{"formula": "amorphous Al2O3 with 7.2 OH per nm²", "case": "reaction O-[C8H11O2Si]* + MoCl5 → O-MoCl4* + [C8H11O2Si]Cl at a full inhibitor layer of trimethoxy(phenyl)silane (bound by SiPh(OMe)3 + H* → SiC8H11O2* + CH4O; 1.8 per nm²), 1.11 nm² cell, gas at 10 Pa", "xc": "transition-state theory on HSE06-D3(BJ)//r2SCAN+rVV10", "remark": "not checked against measurements; a product has no bond to the surface, and might desorb; an unconfirmed saddle; one patch of a glass that a learned potential made; the slab has a lower form; with estimated vibrations", "log10 of the reverse rate constant in s⁻¹ (400 °C)": 3.4}
{"formula": "OH-covered wurtzite CoO(0001) (5.7 bridging OH/nm²) as a model for the native oxide on Co", "case": "reaction Ru(tmm)(CO)3 → Ru(tmm)(CO)2* + CO (Ru(tmm)(CO)3 = tricarbonyl(trimethylenemethane)ruthenium) at a full inhibitor layer of butylphosphonic acid (bound by BuPO3H2 → PC4H10O3* + H*; 2.8 per nm²), less one molecule per cell,, 1.40 nm² supercell, gas pressure 10 Pa", "xc": "transition-state theory on HSE06-D3(BJ)//r2SCAN+rVV10", "remark": "not checked against measurements; a product has no bond to the surface, and might desorb; an unconfirmed saddle; with estimated vibrations", "log10 of the reverse rate constant in s⁻¹ (250 °C)": 9.6}
{"formula": "clean TiN(100) surface", "case": "reaction [CH2O3S]H* + RuO4 → [CH2O3S]ORuO2(OH)* at a full inhibitor layer of methanesulfonic acid (bound by MeSO3H → CH3SO3* + ½ H2; 5.6 per nm²), 1.78 nm² supercell, gas pressure 10 Pa", "xc": "transition-state theory on rev-vdW-DF2//r2SCAN+rVV10", "remark": "not checked against measurements; an unconfirmed saddle; its electronic state is in doubt; with estimated vibrations", "log10 of the reverse rate constant in s⁻¹ (250 °C)": -3.0, "log10 of the reaction probability per collision (250 °C)": -14.9}
{"formula": "clean (110) surface of molybdenum", "case": "reaction Mo(CO)6 → Mo(CO)5* + CO* at a full inhibitor layer of butanethiol (bound by BuSH → C4H9S* + ½ H2; 5.9 per nm²), 1.54 nm² supercell, gas pressure 10 Pa", "xc": "transition-state theory on rev-vdW-DF2//r2SCAN+rVV10", "remark": "not checked against measurements; a higher saddle may lie on the way; from a constrained structure, not a true saddle; other bonds change too; the inhibitors move aside, over an unknown barrier; the top is only an upper limit; the top may be a constrained point on the way into the layer; with estimated vibrations", "log10 of the reverse rate constant in s⁻¹ (250 °C)": -7.2}
{"formula": "amorphous HfO2 with 6.7 OH per nm²", "case": "reaction MoOCl4 → MoOCl3* + Cl*, 1.19 nm² cell, gas at 10 Pa", "xc": "transition-state theory on r2SCAN+rVV10", "remark": "this method missed its lab check on sticking probabilities; a lower path may exist; a proton moves first, over the path's highest saddle; one patch of a glass that a learned potential made; other bonds change too", "log10 of the reverse rate constant in s⁻¹ (250 °C)": 5.4, "log10 of the reaction probability per collision (250 °C)": -1.5}
{"formula": "amorphous MoO3 with 4.1 OH per nm² (a model of molybdenum's native oxide)", "case": "reaction Ru(EtCp)2 → C14H17Ru* + H* (by C-H scission; Ru(EtCp)2 = bis(ethylcyclopentadienyl)ruthenium) at a full inhibitor layer of acetic acid (bound by AcOH + OH* → C2H3O2* + H2O; 4.1 per nm²), 1.46 nm² cell, gas at 10 Pa", "xc": "transition-state theory on HSE06-D3(BJ)//r2SCAN+rVV10", "remark": "not checked against measurements; a structure isn't fully relaxed; one patch of a glass that a learned potential made; other bonds change too; the reference layer relaxed to a lower form; with estimated vibrations", "log10 of the reverse rate constant in s⁻¹ (250 °C)": 6.7}
{"formula": "Ru(0001), with a quarter layer of O in hcp hollows (2×2)", "case": "reaction HfCp(NMe2)3 → C11H22HfN3* + H* (by C-H scission, on the surface's metal atoms; HfCp(NMe2)3 = (cyclopentadienyl)tris(dimethylamido)hafnium), 1.01 nm² cell, gas at 10 Pa", "xc": "transition-state theory on r2SCAN+rVV10", "remark": "this method missed its lab check on sticking probabilities; crowded by its periodic images; with estimated vibrations", "log10 of the reverse rate constant in s⁻¹ (250 °C)": 10.5, "log10 of the reaction probability per collision (250 °C)": 0.0}
{"formula": "clean (110) surface of tungsten", "case": "reaction MoO2Cl2 → MoO2Cl2* (between the inhibitors) at a full inhibitor layer of butanethiol (bound by BuSH → C4H9S* + ½ H2; 6.1 per nm²), less one molecule per cell,, 1.48 nm² supercell, gas pressure 10 Pa", "xc": "transition-state theory on r2SCAN+rVV10", "remark": "not checked against measurements; from a constrained structure, not a true saddle; the inhibitors move aside, over an unknown barrier; the reference layer relaxed to a lower form; the top may be a constrained point on the way into the layer; with estimated vibrations", "log10 of the reverse rate constant in s⁻¹ (400 °C)": -14.4, "log10 of the reaction probability per collision (400 °C)": 0.0}
{"formula": "amorphous SiO2 with 4.1 OH/nm² after O-H* + Ru(cymene)(chd) → O-Ru(cymene)(chd·H)*", "case": "reaction Ru(cymene)(chd·H)* + H2 → Ru(chd·H)(H2)* + cymene (with further changes of bonds), 1.45 nm² supercell, gas pressure 10 Pa", "xc": "transition-state theory on HSE06-D3(BJ)//r2SCAN+rVV10", "remark": "not checked against measurements; a lower path may exist; one patch of a glass that a learned potential made; other bonds change too; the precursor's own reaction is doubtful; the saddle covers only part of the step; the slab has a lower form; with estimated vibrations", "log10 of the reverse rate constant in s⁻¹ (250 °C)": 8.4}
{"formula": "hydroxylated wurtzite ZnO(0001), with 5.6 bridging OH per nm²", "case": "reaction O-H* + Hf(NEtMe)4 → O-Hf(NEtMe)3* + HNEtMe (Hf(NEtMe)4 = tetrakis(ethylmethylamido)hafnium), 1.08 nm² cell, gas at 10 Pa", "xc": "transition-state theory on r2SCAN+rVV10", "remark": "this method missed its lab check on sticking probabilities; crowded by its periodic images; other bonds change too; the polar slab has an unscreened field; with estimated vibrations", "log10 of the reverse rate constant in s⁻¹ (250 °C)": 6.1, "log10 of the reaction probability per collision (250 °C)": 0.0}
{"formula": "clean (111) surface of copper", "case": "reaction HfCp(NMe2)3 → C11H22HfN3* + H* (by C-H scission; HfCp(NMe2)3 = (cyclopentadienyl)tris(dimethylamido)hafnium) at a full inhibitor layer of thiophene (bound by thiophene → C4H3S* + ½ H2; 4.7 per nm²), less one molecule per cell,, 1.48 nm² supercell, gas pressure 10 Pa", "xc": "transition-state theory on optB88-vdW//r2SCAN+rVV10", "remark": "not checked against measurements; a product has no bond to the surface, and might desorb; with estimated vibrations", "log10 of the reverse rate constant in s⁻¹ (250 °C)": 11.4}
{"formula": "clean CoSi2(111) surface with Si-Co-Si trilayer termination", "case": "reaction C4H9S* → C4H9* + S* at a full inhibitor layer of butanethiol (bound by BuSH → C4H9S* + H*; 3.6 per nm²), surface cell area 1.10 nm²", "xc": "transition-state theory on optB88-vdW//r2SCAN+rVV10", "remark": "r2SCAN+rVV10 missed its lab check on layers' densities and losses; the products may lie far above their lowest places; with estimated vibrations", "log10 of the reverse rate constant in s⁻¹ (250 °C)": -7.7}
{"formula": "clean NiAl(110) surface", "case": "reaction HfCp(NMe2)3 → C11H22HfN3* + H* (by C-H scission; HfCp(NMe2)3 = (cyclopentadienyl)tris(dimethylamido)hafnium), 0.92 nm² supercell, gas pressure 10 Pa", "xc": "transition-state theory on optB88-vdW//r2SCAN+rVV10", "remark": "r2SCAN+rVV10 missed its lab check on sticking probabilities", "log10 of the reverse rate constant in s⁻¹ (250 °C)": 5.1, "log10 of the reaction probability per collision (250 °C)": -7.1}
{"formula": "hydroxylated m-ZrO2(-111) surface (4.5 bridging OH/nm²)", "case": "reaction Mo(cht)(CO)3 → Mo(cht)(CO)2* + CO (Mo(cht)(CO)3 = tricarbonyl(cycloheptatriene)molybdenum), 1.33 nm² supercell, gas pressure 10 Pa", "xc": "transition-state theory on optB88-vdW//r2SCAN+rVV10", "remark": "r2SCAN+rVV10 missed its lab check on sticking probabilities; a lower, reacted state exists; the saddle may be that of another motion; with estimated vibrations", "log10 of the reverse rate constant in s⁻¹ (250 °C)": 2.3, "log10 of the reaction probability per collision (250 °C)": -14.1}
{"formula": "amorphous InGaZnO4 with 6.9 OH per nm²", "case": "reaction MoOCl4 → MoOCl3* + Cl*, 1.16 nm² cell, gas at 10 Pa", "xc": "transition-state theory on r2SCAN+rVV10", "remark": "this method missed its lab check on sticking probabilities; a higher saddle may lie on the way; one patch of a glass that a learned potential made; other bonds change too; the slab has a lower form", "log10 of the reverse rate constant in s⁻¹ (250 °C)": 10.8}
{"formula": "amorphous WO3 with 4.1 OH per nm² (a model of tungsten's native oxide), carrying the product of O-H* + Ru(cymene)(chd) → O-Ru(chd)(cymene·H)*", "case": "reaction Ru(chd)(cymene·H)* + H2 → RuH(chd)* + cymene·H2 (with further changes of bonds), 1.46 nm² supercell, gas pressure 10 Pa", "xc": "transition-state theory on rev-vdW-DF2//r2SCAN+rVV10", "remark": "not checked against measurements; a lower path may exist; one patch of a glass that a learned potential made; other bonds change too", "log10 of the reverse rate constant in s⁻¹ (250 °C)": 4.2}